{"formula": "aqueous cleavage of the Si-Si bond of Si(OH)-Si at a corner of a ten-atom cage cut from silicon and capped with H, as on a (111) face (a cluster model of silicon) by F⁻ with NH4⁺", "case": "associative reaction path, 1 M etchant as a preformed complex, 3 added explicit waters", "xc": "ωB97M-V/SMD//B3LYP-D4", "remark": "this method missed its lab check; no saddle was found, so a constrained structure stands in for it", "electronic energy of the second transition state (Si–Si bond breaking) with respect to the isolated reactants [kJ mol⁻¹]": -5.3}
{"formula": "Ge–Si bond oxidation in Ge(OH)2F-SiH3 (SiGe model cluster) by aqueous HO2⁻", "case": "3 extra explicit H2O, [etchant] = 1 M, multistep oxidation pathway", "xc": "ωB97M-V/SMD//B3LYP-D4", "remark": "this method missed its lab check", "electronic energy of the second transition state relative to the separated reactants (Si-O forms and Ge-O breaks) [kJ/mol]": -57.2, "electronic energy of the third transition state relative to the separated reactants (Ge-O forms, Ge-Si breaks, O-O breaks and H transfer) [kJ/mol]": -58.0}
{"formula": "the aqueous cleavage of the Si-Ge bond of Si(OH)-Ge at a corner of a ten-atom cage cut from silicon and capped with H, as on a (111) face, with Si elsewhere (a cluster model of SiGe) by F⁻", "case": "3 further explicit waters, etchant at 1 mol/L, associative path", "xc": "ωB97M-V/SMD//B3LYP-D4", "remark": "this method missed its lab check; no saddle was found, so a constrained structure stands in for it", "electronic energy ΔE of the second TS (rupture of the Si–Ge bond) measured from the separated reactants [kJ mol⁻¹]": -35.7}
{"formula": "hydrolytic cleavage of the silicon–nitrogen bond of the SiCN model compound Si(NH2)3-NHSi(CH3)3 facilitated by aqueous H3PO4", "case": "1 M etchant, 3 more waters treated explicitly, associative channel", "xc": "ωB97M-V/SMD//B3LYP-D4", "remark": "this method missed its lab check", "electronic energy ΔE of the second TS (transfer of 2 H) measured from the separated reactants [kJ mol⁻¹]": -83.9}
{"formula": "aqueous WO2(OH)-OWO2OH + HF + H3O⁺ reaction (W–O cleavage, WO3 cluster model)", "case": "1 M pre-complexed etchant, +3 explicit H2O, new metal-ligand bond forms first", "xc": "ωB97M-V/SMD//B3LYP-D4", "remark": "this method missed its lab check; no saddle was found, so a constrained structure stands in for it; includes the metal's uptake of water; the metal may hold too few waters; forms with a further bridge, which can be much lower, were left out", "electronic energy ΔE of the second TS (rupture of the W–O bond) measured from the separated reactants [kJ mol⁻¹]": -100.6}
{"formula": "the aqueous cleavage of the Ti-O bond of Ti(OH)3-OSi(OH)3 (a cluster model of a silicate of Ti) by HF with H3O⁺", "case": "3 further explicit waters, etchant at 1 mol/L, its parts already together, a path on which the metal first binds the new group", "xc": "ωB97M-V/SMD//B3LYP-D4", "remark": "this method missed its lab check; a structure keeps a stray imaginary mode; includes the metal's uptake of water; the metal may hold too few waters; forms with a further bridge, which can be much lower, were left out", "electronic energy of the hydrogen-transfer transition state (TS2) referenced to the infinitely separated reactants [kJ mol⁻¹]": -116.6}
{"formula": "H3O⁺-mediated Ge–Se bond hydrolysis in GeH2(OH)–SeGeH3 (GeSe cluster model) in aqueous solution", "case": "1 M etchant, 3 more waters treated explicitly, associative channel", "xc": "ωB97M-V/SMD//B3LYP-D4", "remark": "this method missed its lab check; the vibrations don't confirm a saddle; probably too high, as the hydronium must stay beside the bond", "E_elec of the Ge–O bond-forming transition state TS2 relative to the sum of the isolated reactant energies [kJ mol⁻¹]": 42.1}